According to transition-state theory on HSE06-D3(BJ)//r²SCAN+rVV10 with a ωB97M-V cluster correction, the etch step (*N)2Si(OH)2 + H2O(g) → (*N)Si(OH)3 + *NH (H2O breaking the Si-N back bond; once the site has reacted with 1 H2O; the site also has a dative bond to *NH2) on β-Si3N4(0001) with 6.0 OH and 6.0 NH per nm² (1.50 nm² cell) (remark: r2SCAN+rVV10 missed its lab check on barriers; a higher saddle may lie on the way; includes the relief of any strain from the step before; the surface is metastable, as it has a lower form) has a log10 of the forward rate per vacant site (s⁻¹) from the gas at a reactant partial pressure of 1 Torr and 250 °C of -4.4, a log10 of the forward rate per vacant site (s⁻¹) from the gas at a reactant partial pressure of 1 Torr and 600 °C of -1.9, a common logarithm of the rate coefficient in s⁻¹ for crossing the barrier from the adsorbed state at 25 °C of -8.8, a common logarithm of the rate coefficient in s⁻¹ for crossing the barrier from the adsorbed state at 250 °C of 0.3 and a common logarithm of the rate coefficient in s⁻¹ for crossing the barrier from the adsorbed state at 600 °C of 5.1.

At the transition-state theory on RPBE//r²SCAN+rVV10 level, the ligand transfer O* + CF4 → O-CF3* + F*, which hands F to a top Mg atom (originally bonded to 5 O) on clean MgO(100) surface (1.41 nm² supercell) (remark: not checked against measurements) shows a base-10 logarithm of the forward rate per unoccupied site in s⁻¹, from the gas at 1 Torr, 150 °C of -31.2, a base-10 logarithm of the forward rate per unoccupied site in s⁻¹, from the gas at 1 Torr, 250 °C of -24.9 and a base-10 logarithm of the forward rate per unoccupied site in s⁻¹, from the gas at 1 Torr, 350 °C of -20.5.